Simulation summary

Within DFT-PBEsol, the band of the O-H stretch of OH bonded to Hf and Sn (one mode per cell) at the reacting site after the step Sn-O-H* + HfCl4 → Sn-O-HfCl3* + HCl (earlier: SnCl4 binds at O-H and loses Cl as HCl, then H2O replaces the grafted group's Cl with OH, releasing HCl (three times)) on α-cristobalite SiO2(101) with 4.9 single silanols per nm² (1.6 nm² cell) (remark: the product may have lower forms) is found to have a mean length of the stretching bonds of 0.975 Å.
Be on Cd's site in wurtzite CdSe (space group P63mc) (with the pure elements as reservoirs) was studied in hybrid DFT (HSE06) (remark: not checked against measurements), where its formation energy with Fermi level in mid gap equals -0.04 eV, its most stable charge with Fermi level in mid gap equals 0.00 e and its formation energy with Fermi level at valence band top (charge 0) equals -0.04 eV.